First-principles data

1. Cd2Zn3STe4 (R3m): r²SCAN+rVV10 directionally averaged hole effective mass (harmonic mean) 0.246 m_e
2. Hf4Pt2NiPdGe4 (Cm): BLYP directionally averaged hole effective mass (harmonic mean) 0.442 m_e
3. Ba4SnGeP4 (P21): r²SCAN (remark: doubtful) directionally averaged hole effective mass (harmonic mean) 0.717 m_e
4. PbCdI4 (C2/m), ultrathin sheet, 2L: r²SCAN+D3(BJ) directionally averaged hole effective mass (harmonic mean) 0.825 m_e
5. In2Al2GaAs4Sb (Imm2): PBEsol directionally averaged hole effective mass (harmonic mean) 0.089 m_e, enthalpy of mixing ΔH_mix from the Imm2 end members In2Ga3As4Sb and In2Al3As4Sb -4.23 meV/atom
6. CdZn4S3Se2 (I-4m2): PBEsol directionally averaged hole effective mass (harmonic mean) 0.309 m_e, Hill shear modulus 27.59 GPa, Young's modulus (Voigt–Reuss–Hill average) 73.15 GPa, elastic stiffness constant C11 114.8 GPa, elastic stiffness constant C12 34.96 GPa
7. InGa3S6 (P1): TASK directionally averaged hole effective mass (harmonic mean) 1.137 m_e
8. MgGeAsP (I212121): PBEsol directionally averaged hole effective mass (harmonic mean) 0.209 m_e, Hill shear modulus 27.41 GPa, Young's modulus (Voigt–Reuss–Hill average) 71.79 GPa, highest zone-center phonon frequency of the computed cell 364.9 1/cm, ν (Hill average) 0.310, longitudinal wave speed c_L in a polycrystal 5.242 km/s
9. NaCuTiF6 (P312): MS1 (remark: doubtful) directionally averaged hole effective mass (harmonic mean) 5.027 m_e
10. PbZnTe2 (P3m1): TASK directionally averaged hole effective mass (harmonic mean) 0.380 m_e
11. CdHg4S2Se3 (I-4m2): TASK (remark: doubtful: the gap is so narrow that the bands may be inverted) directionally averaged hole effective mass (harmonic mean) 0.076 m_e
12. Zn2Al3InSi2N8 (C2): PBEsol (remark: doubtful: it relaxed to a cell whose proportions differ from the given one's by over 8%) directionally averaged hole effective mass (harmonic mean) 0.865 m_e, enthalpy of mixing ΔH_mix from the I-42m end members ZnAl2SiN4 and ZnIn2SiN4 14.00 meV/atom
13. SrCaS2 (I41/amd): LMBJ directionally averaged hole effective mass (harmonic mean) 0.667 m_e
14. CdZnHg2STe3 (Amm2): HSE06 directionally averaged hole effective mass (harmonic mean) 0.148 m_e, enthalpy of mixing ΔH_mix from the Amm2 end members CdHg3STe3 and CdZn3STe3 -0.545 meV/atom
15. PbAt2 (P6_3mc): mBEEF directionally averaged hole effective mass (harmonic mean) 0.535 m_e
16. AcCN2F (P21/m): PBEsol directionally averaged hole effective mass (harmonic mean) 0.968 m_e, Hill shear modulus 35.15 GPa, Young's modulus (Voigt–Reuss–Hill average) 92.19 GPa, ν (Hill average) 0.311, longitudinal wave speed c_L in a polycrystal 4.389 km/s
17. Cd2TeSe (P-4m2): LDA directionally averaged hole effective mass (harmonic mean) 0.105 m_e, highest zone-center phonon frequency of the computed cell 181.2 1/cm
18. Cs2AuMnBr6 (I4/mmm): r²SCAN directionally averaged hole effective mass (harmonic mean) 0.260 m_e, largest local spin magnetic moment μ_spin 4.024 μ_B
19. GaB2P2Sb (P3m1): GLLB-SC directionally averaged hole effective mass (harmonic mean) 0.242 m_e
20. silicon monoselenide (Cmc2_1), ultrathin sheet, 2L: LDA directionally averaged hole effective mass (harmonic mean) 1.173 m_e
21. Rb4CdP2 (R-3m): r²SCAN directionally averaged hole effective mass (harmonic mean) 2.174 m_e, Hill shear modulus 7.14 GPa, Young's modulus (Voigt–Reuss–Hill average) 18.61 GPa, elastic stiffness constant C11 27.05 GPa, elastic stiffness constant C12 10.39 GPa, elastic stiffness constant C13 7.68 GPa
22. Au3Al3Se5S (Cm): r²SCAN+SOC (remark: doubtful) directionally averaged hole effective mass (harmonic mean) 0.549 m_e
23. Sn3Pt2S10 (C2/m), ultrathin sheet, number of layers: 1: r²SCAN+D3(BJ) directionally averaged hole effective mass (harmonic mean) 0.582 m_e
24. SnGeTeS3 (P1): r²SCAN directionally averaged hole effective mass (harmonic mean) 0.950 m_e, enthalpy of mixing ΔH_mix from the I-4 end members SnGeS4 and SnGeTe4 14.62 meV/atom